Crystal & System & Theory & Zr–N_LG distance (LG: leaving group) [Å] \\
\hline
intermediate in the aqueous cleavage of the Zr-N bond of ZrF₃-NH₂ (a cluster model of the oxidised surface of a nitride of Zr) by HCl & 3 further explicit waters, etchant at 1 mol/L, its parts already together, a path on which the metal first binds the new group; at this point: with the bond whole and a new group other than water on the metal & B3LYP-D4/C-PCM & 2.354 \\